{"compound": "CsVAs2O7", "space_group": "C2", "system": "+1.5% biaxial strain in the (010) plane", "method": "CAM-B3LYP", "calculated VBM–CBM gap [eV]": 6.84}
{"compound": "CrMoO6", "space_group": "P4/mmm", "method": "LAK", "mean atomic volume [Å³/atom]": 12.9}
{"compound": "ZnBi2", "space_group": "P-3m1", "system": "+3.6% shear strain between [1-100] and [0001]", "method": "HSE06 hybrid DFT", "remark": "doubtful: the cells may differ in a second way, such as a distortion that only some of them made, so their differences needn't come from the stated change", "electronic density of states near the Fermi level (within about 0.2 eV) [states/eV per atom]": 0.311}
{"compound": "SnO", "space_group": "Pca2_1", "method": "r2SCAN+rVV10", "calculated VBM–CBM gap [eV]": 1.85, "experiment": "SnO (P4/nmm): band gap = 0.7 eV"}
{"compound": "Pt2Zr3Se10", "space_group": "C2/m", "method": "r2SCAN+D3(BJ)", "unit cell dimension a [angstrom]": 13.97, "unit cell dimension b [angstrom]": 3.747, "c-axis lattice parameter [angstrom]": 13.93, "density [g/cm3]": 6.621, "mean nearest-neighbour (NN) spacing [angstrom]": 2.596, "cell angle beta (conventional cell) [deg]": 90.92}
{"compound": "ZnCuP2O7", "space_group": "C2/c", "method": "r2SCAN meta-GGA", "density [g/cm3]": 4.234, "mean nearest-neighbour (NN) spacing [angstrom]": 1.604, "unit cell dimension a [angstrom]": 9.533, "unit cell dimension b [angstrom]": 8.195, "c-axis lattice parameter [angstrom]": 6.704, "cell angle beta (conventional cell) [deg]": 114.9}
{"compound": "MnZr2S4", "space_group": "Fd-3m", "system": "non-spin-polarized", "method": "DFT-LDA", "electronic density of states near the Fermi level (within about 0.4 eV) [states/eV per atom]": 1.162}
{"compound": "Ge5Sn", "space_group": "Cmmm", "method": "MACE-MPA-0 (machine-learned potential)", "remark": "doubtful: it relaxed to a cell whose proportions differ from the given one's by over 8%", "formation enthalpy [eV/atom]": 0.29}
{"compound": "Au4Ag2Li3", "space_group": "C2/m", "method": "WC", "electronic density of states near the Fermi level (within about 0.2 eV) [states/eV per atom]": 0.246}
{"compound": "Cd3MgTe4", "space_group": "P-4m2", "method": "GGA-PBEsol", "density [g/cm3]": 5.322, "mean nearest-neighbour (NN) spacing [angstrom]": 2.802, "unit cell dimension a [angstrom]": 4.588, "c-axis lattice parameter [angstrom]": 12.92, "avg. NN distance at the Cd site (4 neighbors) [angstrom]": 2.812}
{"compound": "Mo4IrRhNi2", "space_group": "P4/mmm", "method": "r2SCAN meta-GGA", "electronic density of states near the Fermi level (within about 0.2 eV) [states/eV per atom]": 0.827, "Hill-averaged shear modulus G_H [GPa]": 119.0, "E_VRH [GPa]": 313.0, "single-crystal elastic constant C11 [GPa]": 359.1, "single-crystal elastic constant C12 [GPa]": 262.3, "single-crystal elastic constant C13 [GPa]": 218.5}
{"compound": "ZnBe4Te5", "space_group": "I-4m2", "method": "mBJ", "direction-averaged hole mass m_h (harmonic mean) [m₀]": 0.371}
{"compound": "Sn3SeTe2", "space_group": "P-3m1", "system": "P3m1 ordering, 17% unlike pairs", "method": "r2SCAN meta-GGA", "E − E(P-3m1 order, 33% unlike pairs) [meV per atom]": 0.559}
{"compound": "HfO", "space_group": "I4_1md", "method": "MS2", "calculated VBM–CBM gap [eV]": 0.00}
{"compound": "MoPtSe3Te", "space_group": "Pm", "method": "DFT-LDA", "electronic density of states near the Fermi level (within about 0.2 eV) [states/eV per atom]": 0.591}
{"compound": "Zn3Hg2MgTe6", "space_group": "P3m1", "method": "HLE16", "direction-averaged hole mass m_h (harmonic mean) [m₀]": 0.338}